First-principles data

## pristine wurtzite ZnO(10-10), ligand transfer O* + CCl4 → O-CCl3* + Cl*, which hands Cl to a top Zn atom (originally bonded to 3 O), 1.34 nm² surface cell
r²SCAN+rVV10 results
Cl-Zn separation at the saddle point (bond formed in the reaction): 2.36 Å
C-O separation at the saddle point (bond formed in the reaction): 3.37 Å
interatomic C-Cl distance in the activated complex (bond cleaved by the reaction): 2.72 Å
minimum possible magnitude of the TS imaginary frequency: 113 cm^-1